## clean (100) facet of TiC, ordered monolayer of the carboxylic acid C7H6O2 (R-COOH → RCOO* + ½ H2, R = phenyl), 4.29 molecules per nm², 2 per cell
BEEF-vdW on rev-vdW-DF2 geometries results
remark: not checked against measurements
reaction energy per molecule (from the uncoated surface and the gas, negative if favourable): -1.08 eV
work function of the uncoated surface: 4.65 eV

## cubic hafnium mononitride (HfN) (#225), phosphorus trapped by the nitrogen vacancy, P next to 6 Hf
r²SCAN results
Bader charge of P: -1.84 e
Bader volume of P: 17.8 Å³